Task: estimate the hybrid DFT (HSE06) result for interstitial-type O defect near the boundary of non-crystalline HfO2 on non-crystalline In3GaZn2O8 (1.0 Å into the amorphous HfO2 from interface 1, bonded to 1 In + 2 O at charge +2, bonded to 1 Hf + 1 In + 1 Zn at charge -2) (remark: one site in one model; one charge is only metastable; the glass itself may hold the carrier; this method missed its lab check).
Answer: ε(+2/+1) − E_VBM, a-In3GaZn2O8 -0.47 eV, E_CBM(a-In3GaZn2O8) − ε(+2/+1) 2.74 eV, ε(+2/+1) − E_VBM, a-HfO2 -0.05 eV and E_CBM(a-HfO2) − ε(+2/+1) 5.60 eV

Task: estimate the DFT (r2SCAN) result for an In atom (bonded to 6 O; 3.32 Å from the defect) at an O vacancy (charge +2; the missing O was bonded to 2 In and 1 Ga; nearest metals In at 2.4 Å, Ga at 2.6 Å, Ga at 2.8 Å, In at 3.0 Å and Ga at 3.2 Å) in a-InGaZnO (In:Ga:Zn = 1:2:1) (remark: not checked against measurements; a learned potential made the glass; without the cell's charged background, about 0.2 eV higher per unit of positive charge; with the core hole its sign may differ).
Answer: In 1s XPS binding energy shift (initial-state approximation) referenced to the mean of all In sites in the defect-free film -0.28 eV and In 1s binding energy shift without final-state effects, relative to the same atom in the absence of the defect -0.12 eV